{"formula": "reaction Rh(EtCp)(cod)* → Rh(cyclo[CCH2CH2CHCHCH2CH2CH])(EtCp)* + H* on Rh(211) precovered with 7.9 O per nm²", "case": "1.78 nm² cell, cod: 1,5-cyclooctadiene", "xc": "rev-vdW-DF2", "remark": "this method missed its lab check on clean surfaces' barriers; the layer rearranges into a higher form than its reference, and a lower one may exist", "activation barrier from the adsorbed reactant [eV]": 0.90, "energy of the transition state relative to the gas-phase reactant [eV]": -0.65}
{"formula": "ZnO (zinc(II) oxide)", "case": "Li incorporated on the Zn sublattice next to a Li interstitial defect, most stable geometry for each charge state", "xc": "DD-r2SCAN", "remark": "not checked against measurements", "lowest principal value of the elastic dipole (positive if it expands the crystal) (charge 0) [eV]": 1.3, "middle principal value of the elastic dipole (positive if it expands the crystal) (charge 0) [eV]": 1.9, "highest principal value of the elastic dipole (positive if it expands the crystal) (charge 0) [eV]": 3.0}
{"formula": "NbSi2 (niobium disilicide)", "sg": "P6_222", "case": "P interstitial defect, at 1 bar P2, assuming no compound formation", "xc": "PBEsol on rescaled r2SCAN geometries", "remark": "not checked against measurements", "log10 of the solubility in P atoms per host atom (100 °C)": -30.3, "log10 of the solubility in P atoms per host atom (400 °C)": -19.2, "log10 of the solubility in P atoms per host atom (800 °C)": -13.9}
{"formula": "gaseous TaO2", "case": "name: tantalum dioxide", "xc": "binary-encounter-Bethe (BEB) theory on G0W0 levels//ωB97X-D3(BJ)", "remark": "not checked against measurements", "total electron-impact ionization cross section at 70 eV [Å²]": 8.37, "total electron-impact ionization cross section at 100 eV [Å²]": 8.30, "total electron-impact ionization cross section at 200 eV [Å²]": 6.87, "total electron-impact ionization cross section at 500 eV [Å²]": 4.19, "total electron-impact ionization cross section at 1000 eV [Å²]": 2.58}
{"formula": "bare Si(001)-2×1", "case": "band of the twist of BH2 bonded to Si and Sn (mixed with the bend of SiH bonded to B, two Si and Sn; one mode per cell) at the reacting site after the step BH3(g) → BH2* + H* (at the two atoms of one dimer (bare Si and bare Sn)), slab model with a cell area of 2.4 nm²", "xc": "rev-vdW-DF2", "remark": "the product may have lower forms", "harmonic wavenumber [cm-1]": 635}
{"formula": "non-crystalline In-Ga oxide of metal composition In:Ga = 1:2", "case": "O atom (neighbours Ga at 1.80 Å (which has 4 O), Ga at 1.98 Å (5 O), In at 2.29 Å (6 O); 2.59 Å from the defect) at an O vacancy holding one H (charge +1; as H on metal; the missing O was bonded to 1 In and 3 Ga; nearest metals Ga at 1.9 Å, Ga at 1.9 Å, Ga at 2.4 Å, In at 2.7 Å and Ga at 3.2 Å)", "xc": "r2SCAN", "remark": "such values missed their lab check; a learned potential made the glass", "quadrupole coupling C_Q of ¹⁷O [MHz]": -3.94, "field-gradient asymmetry η": 0.59}
{"formula": "interstitial O near the a-Al2O3/a-In3GaZn2O8 interface", "case": "3.6 Å into the amorphous Al2O3 from interface 1, bonded to 1 Al + 1 In + 1 O at charge +1, bonded to 3 Al at charge -2", "xc": "HSE06", "remark": "one site in one model; this method missed its lab check", "transition level above valence band of amorphous In3GaZn2O8 (0/-2) [eV]": 1.79, "transition level below conduction band of amorphous In3GaZn2O8 (0/-2) [eV]": 0.47, "transition level above valence band of amorphous Al2O3 (0/-2) [eV]": 1.80, "transition level below conduction band of amorphous Al2O3 (0/-2) [eV]": 3.64}
{"formula": "Ni2Si (dinickel silicide)", "sg": "Pnma", "case": "vacancy-assisted Sb migration, starting pair Sb_Ni–V_Ni, lowest pair with Sb at Si's site, cell axes with b < a < c", "xc": "optB86b-vdW on r2SCAN geometries", "remark": "not checked against measurements; an upper bound; activation energies built on it missed their lab check", "migration barrier (along [010]) [eV]": 1.45, "upper bound on the migration barrier (within the (001) plane) [eV]": 1.52, "upper bound on the migration barrier (in all three dimensions) [eV]": 1.56, "top of the highest hop in which the guest moves (above the lowest guest-vacancy pair) [eV]": 1.05}
{"formula": "SiH4(ad) → SiH3(ad) + H(ad) on RuSi(110) (CsCl prototype, Ru/Si-terminated) with TMM precoverage 2.1 nm⁻²", "case": "0.97 nm² cell, tmm: trimethylenemethane", "xc": "r2SCAN+rVV10//rev-vdW-DF2", "remark": "the same calculation in rev-vdW-DF2 missed its lab check on clean surfaces' barriers", "reverse activation barrier from the separately adsorbed products [eV]": 0.59, "energy of the transition state relative to the gas-phase reactant [eV]": -1.39}
{"formula": "isolated slab with 6 metal-atom layers built from bulk P21/c HfO2 in the (111) orientation", "case": "Al-doped in the first subsurface cation layer, 2 Al on Hf sites and 1 oxygen vacancy per 49 Å², unpassivated", "xc": "LDA on r2SCAN+rVV10 geometries", "remark": "the same calculation in r2SCAN+rVV10 missed its lab check", "segregation energy from the film's middle (negative if favorable) [eV per Al]": -0.323}
{"formula": "interstitial oxygen near the SiO2-on-Si0.5Ge0.5(001) interface, Si0.5Ge0.5 strained to Si", "case": "Si0.5Ge0.5 side of interface 1, 0.1 Å in, coordinated by 2 Si when charged 0 and by 2 Si when charged -2", "xc": "TASK", "remark": "one site in one model; a metastable level in HSE06; its rebonding leaves an atom further out short of a bond; the same calculation in HSE06 missed its lab check", "transition level above valence band of Si0.5Ge0.5 (-1/-2) [eV]": 0.35}
{"formula": "Mo((CH3)3CN)2(N(CH3)2)2* → Mo((CH3)3CN)2(CH3NCH2)(N(CH3)2)* + H* step on Mo(321) with a preadsorbed CH3 layer of 5.4 nm⁻²", "case": "periodic surface cell of 1.67 square nanometres", "xc": "optB88-vdW//rev-vdW-DF2", "remark": "the same calculation in rev-vdW-DF2 missed its lab check on clean surfaces' barriers; the barrier may be far too high, as the path may not begin at the reactant's lowest pose; the layer rearranges into a higher form than its reference, and a lower one may exist; the search may have missed a lower arrangement of the layer", "energy of the transition state relative to the gas-phase reactant [eV]": -0.44}
{"formula": "non-crystalline Ga-Zn oxide of metal composition Ga:Zn = 2:1", "case": "O atom (bonded to 3 Ga and 1 Zn; 2.62 Å from the defect) at interstitial H (charge -1; as H on metal; nearest metals Ga at 1.6 Å, Ga at 2.5 Å, Ga at 2.9 Å, Ga at 3.0 Å and Ga at 3.2 Å)", "xc": "r2SCAN", "remark": "such values missed their lab check; a learned potential made the glass; usually not the lowest form at this charge", "quadrupole coupling C_Q of ¹⁷O [MHz]": 2.02, "field-gradient asymmetry η": 0.52}
{"formula": "amorphous InGaZnO_x (In/Ga/Zn molar ratio 1/1/2)", "case": "O atom (bonded to 2 In and 2 Zn; 3.44 Å from the defect) at an O vacancy with one H 4.3 Å away (charge -1; as H on metal; the missing O was bonded to 2 In and 2 Zn; the metals nearest to the vacant site are In at 1.7 Å, Zn at 1.9 Å, Zn at 2.0 Å, Zn at 2.6 Å and Zn at 3.3 Å)", "xc": "r2SCAN", "remark": "not checked against measurements; a learned potential made the glass; it may ionize in a larger cell; metals trap two of the electrons, and in HSE06 such forms are almost never as stable as charge +1; includes a lasting rearrangement of the glass; without the cell's charged background, about 0.2 eV higher per unit of positive charge; with the core hole its sign may differ", "initial-state O 1s binding-energy shift (relative to its element's mean in the defect-free film) [eV]": 0.21, "initial-state O 1s binding-energy shift (relative to the same atom without the defect) [eV]": -0.18}
{"formula": "AlIr", "sg": "Pm-3m", "case": "Ni incorporated on the Ir sublattice", "xc": "r2SCAN", "remark": "not checked against measurements; the ideal crystal is unstable in this method; may not be converged with the cell's size", "solution energy (against bulk Ni and bulk Ir) [eV]": 0.69}
{"formula": "gas-phase ligand exchange CrO2Cl2 + HN(CH3)2 → CrO2(N(CH3)2)Cl + HCl", "xc": "PW6B95-D3(BJ)//ωB97X-D3(BJ)", "remark": "the same calculation in ωB97M-V missed its lab check on activation energies", "activation enthalpy at 298 K (from separated reactants, singlet path) [kJ/mol]": 33.9}
{"formula": "Cl-passivated Ge(110)", "case": "neutral N atom on Ge's site, 1.36 nm² simulation cell", "xc": "HSE06-D3(BJ)//r2SCAN+rVV10", "remark": "r2SCAN+rVV10 missed its lab check; includes the strain of a crowded layer; its electronic state is in doubt", "segregation energy from the sixth atomic layer to the second atomic layer (negative if favourable) [eV]": -0.84}
{"formula": "GaAs (gallium(III) arsenide)", "sg": "F-43m", "case": "Bi substituting for As at the Ga core of a 30° Shockley partial, Burgers vector 1/6⟨112⟩, line along ⟨110⟩, glide plane (111), core structure: glide set, with its core atoms paired along the line, one defect per 16.0 Å of line", "xc": "r2SCAN", "remark": "this method missed its lab check in Si", "binding energy to the dislocation (positive if they attract, charge 0) [eV]": 0.36}
{"formula": "hydroxylated monoclinic ZrO2 (-111) facet with 4.5 μ-OH groups per nm²", "case": "C atom (bonded to H, 2 C and Pt, and to Zr of the surface) of intact adsorbed Pt(MeCp)Me3, θ = 0.75 nm⁻²", "xc": "HSE06 ΔSCF on r2SCAN+rVV10 geometries", "remark": "not checked against measurements", "core-level C 1s binding-energy shift (relative to C bonded to H, 2 C and Pt in gaseous Pt(MeCp)Me3, 1.41, 1.43 and 2.33 Å from its heavy neighbours) [eV]": -1.07}
{"formula": "reaction HfCpCl3* → HfCpCl2* + Cl* on Si-terminated HfSi(210) (axes b < c < a)", "xc": "rev-vdW-DF2", "remark": "this method puts whole depositions too far uphill", "reaction energy (each species adsorbed separately) [eV]": -0.31}
{"formula": "pristine W(110)", "case": "C atom (in C2H5; bonded to 2 H and C, and to 3 W of the surface; one of 2 alike) of the adsorbed product of the step ZnEt* → Zn* + Et* (earlier: ZnEt2 dissociates at its bond to Et), θ = 0.88 nm⁻²", "xc": "r2SCAN on r2SCAN+rVV10 geometries", "remark": "the product may have lower forms", "Bader charge of C (ground state) [e]": -0.54, "Bader charge of C (with the core hole, counting its charge) [e]": -1.23, "adsorbate's gain of Bader electrons with the core hole (which overstates the charge transfer)": 0.67, "range of the initial-state C 1s shifts over the like atoms (highest less lowest) [eV]": 0.17}
{"formula": "amorphous Ga-Zn oxide (Ga:Zn = 5:1)", "case": "Ga atom (with a share of the trapped electrons; neighbours O at 1.85, 1.89 and 1.94 Å; nearest metal Ga at 2.42 Å; 1.59 Å from the defect) at an O vacancy holding one H (charge -1; as H on metal; the missing O was bonded to 2 Ga and 1 Zn; nearest metals Ga at 1.6 Å, Ga at 1.6 Å, Zn at 2.3 Å, Ga at 2.9 Å and Ga at 3.1 Å)", "xc": "HSE06 on r2SCAN geometries", "remark": "such values missed their lab check; a learned potential made the glass; metals trap two of the electrons", "quadrupole coupling C_Q of ⁷¹Ga [MHz]": 21.7, "field-gradient asymmetry η": 0.78}
{"formula": "Sc,H-codoped t-Hf0.5Zr0.5O2 (P42/nmc) with 3.12% Sc on the cation sublattice and 1.56% H on the anion sublattice", "case": "zero stress, one Zr16Hf15ScO63H special quasirandom structure (SQS)", "xc": "r2SCAN+rVV10", "density [g/cm³]": 8.114, "effective polar phonon frequency [cm-1]": 185}
{"formula": "hydroxylated α-cristobalite SiO2(101) (single silanols, 4.9 OH/nm²)", "case": "reaction O-Zr(NMe2)(OH)2* + H2O → O-Zr(OH)3* + HNMe2 (co-reactant's ligand exchange; following O-H* + Zr(NMe2)4 → O-Zr(NMe2)3* + HNMe2 and then O-Zr(NMe2)3* + H2O → O-Zr(NMe2)2(OH)* + HNMe2 and then O-Zr(NMe2)2(OH)* + H2O → O-Zr(NMe2)(OH)2* + HNMe2; the grafted Zr is bonded to one O and one OH of the surface), computational cell spanning 1.63 nm^2", "xc": "transition-state theory on RPBE//r2SCAN+rVV10", "remark": "r2SCAN+rVV10 missed its lab check on barriers", "log10 of the rate constant of crossing the barrier in s⁻¹ (from the adsorbed state, 100 °C)": 8.6, "log10 of the rate constant of crossing the barrier in s⁻¹ (from the adsorbed state, 200 °C)": 9.7, "log10 of the rate constant of crossing the barrier in s⁻¹ (from the adsorbed state, 300 °C)": 10.4, "log10 of the rate constant of crossing the barrier in s⁻¹ (from the adsorbed state, 400 °C)": 10.9}
{"formula": "amorphous tin zinc oxide (Sn:Zn = 1:2 in atomic ratio) with interstitial hydrogen", "case": "structure 4, 154 atoms per cell", "xc": "HISS", "remark": "a learned potential made the glass; the activation energy is too high, to judge by measurements on In-Ga-Zn oxides", "long-range migration barrier from the deepest site (charge +1) [eV]": 0.98}
{"formula": "amorphous LaAlO3", "case": "reaction La-O + H2 → La-H + H-O of one molecule with one La-O bond, at one 2.64 Å bond picked as typical, with the attacked La bonded to 7 O, and the leaving O to 2 Al and 1 La at angles of 92° and 113° to the bond", "xc": "PBE0-D3(BJ) on r2SCAN+rVV10 geometries", "remark": "a learned potential made the glass; the attacked bond doesn't fully break", "calculated gap of the cell at Γ (at the transition state) [eV]": 4.87, "calculated gap of the cell at Γ (in the product) [eV]": 5.46}
{"formula": "nitrogen on the oxygen site with added hydrogen near the interface of a-SiO2 on a-InGaZnO4", "case": "6.3 Å from interface 2 on the amorphous InGaZnO4 side", "xc": "HSE06", "remark": "one site in one model; the passivant doesn't stay bonded at the defect", "net spin moment (charge state +3) [μB]": 1, "largest Hirshfeld spin of one atom, on N (charge state +3) [μB]": 0.69}
{"formula": "TiN(111), with a full layer of NH in the places of the next N", "case": "reaction N-TiCl3* + NH2 → N-TiCl2(NH2)* + Cl (ligand's substitution by a radical; following N-H* + TiCl4 → N-TiCl3* + HCl; the grafted Ti is bonded to one N and two NH of the surface), 0.93 nm² simulation cell", "xc": "r2SCAN+rVV10", "zero-point correction to the reaction energy (from the separated reactants to the separated products) [eV]": 0.13}
{"formula": "MgO (magnesia)", "case": "Mn incorporated on the Mg sublattice, overall spin moment 4 μB when the defect charge is +1, 5 μB when it is 0", "xc": "HISS", "remark": "such barriers missed their lab check, and real ones can be far lower", "classical capture barrier from the configuration-coordinate curves (electron capture at charge +1) [eV]": 0.97, "Marcus capture barrier (electron capture at charge +1) [eV]": 1.15, "Marcus capture barrier (hole capture at charge 0) [eV]": 0.19}
{"formula": "wurtzite ZnO (10-10) slab model (space group P63mc, 6 cation layers, no substrate)", "case": "bare 2×1 supercell of 34 Å² with 1 Ca substituting for Zn, dopants at mid-film", "xc": "one-shot HSE06 on r2SCAN+rVV10 orbitals and geometries", "remark": "not checked against measurements; the k-mesh can miss a band edge", "ionisation energy (face with the higher vacuum level) [eV]": 7.06, "ionisation energy (face with the lower vacuum level) [eV]": 6.92, "electron affinity (face with the higher vacuum level) [eV]": 4.56, "electron affinity (face with the lower vacuum level) [eV]": 4.42, "calculated band gap (counting any surface states) [eV]": 2.50}
{"formula": "zircon-type hafnium orthosilicate", "case": "P incorporated on the Si sublattice next to Y incorporated on the Hf sublattice, charge -1, spin 1/2, about C1 symmetry, nucleus: O with 1 P at 1.68 Å and 2 Hf at 2.11 to 2.18 Å, 1.68 Å from the atom with the most spin", "xc": "r2SCAN on HSE06 geometries", "remark": "this charge is never the stable one; in a test radical the isotropic part was over 25% off the all-electron value", "isotropic ¹⁷O hyperfine coupling a [MHz]": -143, "axial ¹⁷O hyperfine coupling b (A∥ = a + 2b) [MHz]": -25.9}
{"formula": "the gas-phase dissociation La(iPr-fmd)3 → La(iPr-fmd)2 + iPr-fmd", "case": "iPr-fmd: N,N'-diisopropylformamidinato", "xc": "B2GP-PLYP-D3(BJ)//ωB97X-D3(BJ)", "remark": "not checked against measurements", "bond dissociation energy at 0 K [eV]": 5.26}